## rhombohedral HfPt₂S₆ [R-3, rhombohedral], nanosheet, 1 layer
optB88-vdW results
CBM depth below vacuum: 4.7 eV

## orthorhombic CsCNSe(010) [Pnma, orthorhombic], 9.5 Å film
hybrid DFT (HSE06) results
VBM depth below vacuum: 5.8 eV

## trigonal Sc₄Ga₂CN [P-3m1, trigonal], neutral Ga on the Sc site (next to 3 C), 32-atom cell
DFT (r2SCAN) results
average displacement of first-nearest-neighbor atoms away from the defect site: 0.018 Å
largest displacement of a host atom: 0.242 Å

## trigonal SrCu₂Se₂(11-20) [P-3m1, trigonal], 8.2 Å film
hybrid DFT (HSE06) results
surface energy per unit area: 0.4 J/m2

## monoclinic Hg₄Zn₂Se₃Te₃ [Pm, monoclinic]
r2SCAN0 results
theoretical widest band gap in the vicinity of the Fermi level: 0.903 eV
theoretical HOMO-LUMO energy gap ΔEHL: 0.903 eV

## Hf3Ti4C2N5 [R3m]
DFT (LDA) results
electronic density of states near the Fermi level (within about 0.4 eV): 0.340 states/eV per atom

## orthorhombic HMnNiO₃ [Cmc2₁, orthorhombic], neutral missing Ni atom, 24-atom cell
r2SCAN0 results
remark: doubtful
theoretical widest band gap in the vicinity of the Fermi level: 1.493 eV

## CaO₄Cl₂, neutral missing Ca atom in a sheet, 28-atom cell
optB88-vdW results
net spin magnetic moment per cell: 2 μ_B
maximum site-projected spin moment: 0.106 μ_B

## θ-Al₂Cu [I4/mcm, tetragonal], vanadium substitutional on Cu, 25% V
DFT (PBEsol) results
electronic density of states near the Fermi level (within about 0.4 eV): 0.519 states/eV per atom

## monoclinic BaSrIn₄O₈ [Pm, monoclinic]
DFT (PBEsol) results
ΔHf: -2.0 eV per atom

## tetragonal Ti₃Zn₂Ga(110) [P4/mmm, tetragonal], 5.9 Å film
DFT (PBEsol) results
electronic density of states near the Fermi level (within about 0.2 eV): 1.266 states/eV per atom

## hexagonal WC [P-6m2], Mg substituting for W, 6.25% Mg
HSEsol results
electronic density of states near the Fermi level (within about 0.4 eV): 0.202 states/eV per atom

## SnGeSb4Te8 [C2/m]
DFT (r2SCAN) results
remark: doubtful: it includes the strain energy of another functional's geometry
ΔHf: -0.1 eV per atom

## Sn2GeSi [I-42d], (110) surface, 8.6 Å film, hydrogen-capped
PBEsol+D3(BJ) results
VBM depth below vacuum: 4.5 eV

## cubic HgZn₃S₄ [P-43m, cubic], Cl substitutional on S, 25% Cl
LMBJ results
theoretical widest band gap in the vicinity of the Fermi level: 1.613 eV
theoretical HOMO-LUMO energy gap ΔEHL: 0.000 eV

## tetragonal KNa₂CrO₄(100) [I-42m, tetragonal], 8.6 Å film
hybrid DFT (HSE06) results
VBM depth below vacuum: 5.4 eV